BaSr3Cu4Sb4 (C2/m) by SevenNet-l3i5 (machine-learned potential) => formation energy -0.7 eV per atom
Mn2FeSn (F-43m, No. 216) by DFT-r2SCAN => density 7.918 g/cm³, mean distance to the nearest neighbour 2.686 Å, lattice constant a 6.202 Å, mean distance from the Sn site to its 8 nearest neighbours 2.686 Å